{"formula": "IrCaN", "sg": "P4_2/mmc, No. 131", "xc": "r2SCAN", "width of the hyperbolic frequency range [eV]": 0.35, "mean imaginary part of the interband dielectric function from 800 to 2500 nm": 16}
{"formula": "InAgLa", "sg": "P-62m, No. 189", "xc": "r2SCAN", "n(In 5s) per atom summed over filled states": 1.2, "occupied In 5s band center relative to the Fermi level [eV]": -5.54, "n(In 5p) per atom summed over filled states": 2.3, "occupied In 5p band center relative to the Fermi level [eV]": -2.02}
{"formula": "InPd2Ba2", "sg": "Fdd2, No. 43", "xc": "r2SCAN", "atomic volume [Å³/atom]": 28.7}
{"formula": "PdYBaSe3", "sg": "P2_1/m, No. 11", "xc": "r2SCAN+rVV10", "unscreened intraband plasma energy [eV]": 1.52, "lowest bare plasma energy over all polarisations [eV]": 0.34, "lowest volume plasmon energy Ep [eV]": 1.00, "transparency window width above the plasmon energy [eV]": 0.28, "absorptance averaged over the solar spectrum in the opaque limit [%]": 75, "visible transmittance T_vis at a film thickness of 10 nm [%]": 68}
{"formula": "GaNiBa", "sg": "C2/m, No. 12", "xc": "r2SCAN+rVV10", "n(Ga 4p) per atom summed over filled states": 2.7, "occupied Ga 4p band center relative to the Fermi level [eV]": -2.16}
{"formula": "Ag2CoMg8", "sg": "Immm, No. 71", "xc": "r2SCAN", "free-carrier plasma frequency [eV]": 3.84, "root-mean-square Fermi velocity [×10⁵ m/s]": 5.52, "ρ0λ product [×10⁻¹⁶ Ω m²]": 20.6, "lowest free-carrier plasma energy [eV]": 3.53, "largest principal value of ωp [eV]": 4.11, "ρ × λ (best axis) [×10⁻¹⁶ Ω m²]": 18.1}
{"formula": "Pd5NiSc2", "sg": "Pbam, No. 55", "xc": "r2SCAN", "magnetic moment on the nickel atom [Bohr magnetons]": 0.64}
{"formula": "PuBiCaO6", "sg": "P-31c, No. 163", "xc": "r2SCAN+U", "average net Bader charge per Ca atom [e]": 1.67, "average net Bader charge per Bi atom [e]": 2.00, "average net Bader charge per Pu atom [e]": 2.72, "average net Bader charge per O atom [e]": -1.07}
{"formula": "Pt3TaY2Si4", "sg": "P-4m2, No. 115", "xc": "r2SCAN", "orbital-resolved DOS at EF for Y 4d (eV⁻¹ per Y atom)": 0.36, "orbital-resolved DOS at EF for Ta 5d (eV⁻¹ per Ta atom)": 1.61, "orbital-resolved DOS at EF for Pt 5d (eV⁻¹ per Pt atom)": 0.22, "orbital-resolved DOS at EF for Si 3p (eV⁻¹ per Si atom)": 0.13}
{"formula": "Zn4Au3MgLa2", "sg": "P-4m2, No. 115", "xc": "r2SCAN", "single-crystal elastic constant C11 [GPa]": 96.5, "single-crystal elastic constant C12 [GPa]": 71.4, "single-crystal elastic constant C13 [GPa]": 75.8, "single-crystal elastic constant C33 [GPa]": 108, "single-crystal elastic constant C44 [GPa]": 35.2, "single-crystal elastic constant C66 [GPa]": 17.8}
{"formula": "double perovskite TaLuCa2O6", "xc": "r2SCAN", "energy separation between the two highest valence bands [eV]": 0.00}
{"formula": "Cu2Y3", "sg": "Cmmm, No. 65", "xc": "r2SCAN", "abs. cross section per particle volume (small sphere in water, 400–700 nm) [μm²/μm³]": 25, "abs. cross section per particle volume (small sphere in water, 700–1350 nm) [μm²/μm³]": 6.9}
{"formula": "TaNi15Zn4", "sg": "P4/mmm", "xc": "r2SCAN", "net spin moment with SOC [μB per formula unit]": 4.88}
{"formula": "RhYb", "sg": "Pm-3m, No. 221", "xc": "r2SCAN", "logarithmic volume derivative of the magnetic moment": -0.20, "bulk modulus of elasticity [GPa]": 108}
{"formula": "La3Ag8Al3", "sg": "C2/m", "xc": "r2SCAN", "interband imaginary permittivity ε″ at 0.5 eV": 90, "interband imaginary permittivity ε″ at 0.75 eV": 50, "interband imaginary permittivity ε″ at 1 eV": 36, "interband imaginary permittivity ε″ at 1.25 eV": 27, "interband imaginary permittivity ε″ at 1.5 eV": 22, "interband imaginary permittivity ε″ at 2 eV": 17}
{"formula": "InHg2Eu", "sg": "Fm-3m, No. 225", "xc": "r2SCAN", "ΔHf [eV atom⁻¹]": -0.50}
{"formula": "Cu2Ca6Si7", "sg": "C2/m, No. 12", "xc": "r2SCAN", "mean imaginary part of the interband dielectric function from 800 to 2500 nm": 15}
{"formula": "AuTa2C", "sg": "R-3m, No. 166", "xc": "r2SCAN", "atomic volume [Å³/atom]": 14.8}
{"formula": "AlPO4 (aluminum phosphate)", "sg": "C2, No. 5", "xc": "r2SCAN", "average net Bader charge per Al atom [e]": 2.61, "average net Bader charge per P atom [e]": 3.95, "average net Bader charge per O atom [e]": -1.64}
{"formula": "YNaTe2", "sg": "R-3m, No. 166", "xc": "r2SCAN+rVV10", "average net Bader charge per Na atom [e]": 0.86, "average net Bader charge per Y atom [e]": 1.88, "average net Bader charge per Te atom [e]": -1.37}
{"formula": "Au2PdNiBa6", "sg": "R3, No. 146", "xc": "r2SCAN", "Ba–Ni nearest-neighbor distance [Å]": 3.13, "Ba–Pd nearest-neighbor distance [Å]": 3.20, "Ba–Au nearest-neighbor distance [Å]": 3.29}
{"formula": "Rb2TlTcI8", "sg": "P2/m", "xc": "r2SCAN+rVV10", "EFG tensor eigenvalue Vzz for Rb [×10²¹ V/m²]": -4.19, "quadrupole asymmetry parameter for rubidium": 0.17, "magnitude of e²qQ/h at the Rb site [MHz]": 13.5, "maximum rubidium nuclear quadrupole resonance (NQR) frequency [MHz]": 6.79, "EFG tensor eigenvalue Vzz for Tl [×10²¹ V/m²]": 12.5, "quadrupole asymmetry parameter for thallium": 0.53}
{"formula": "Mg5In2Sn2", "sg": "C2/m", "xc": "r2SCAN", "Bader volume averaged over Mg sites [Å^3]": 8.9, "Bader volume averaged over In sites [Å^3]": 36.6, "Bader volume averaged over Sn sites [Å^3]": 49.5}
{"formula": "SnPd6Mg5", "sg": "Cmmm, No. 65", "xc": "r2SCAN", "single-crystal elastic constant C44 [GPa]": 62.8, "single-crystal elastic constant C55 [GPa]": 62.6, "single-crystal elastic constant C66 [GPa]": 6.5}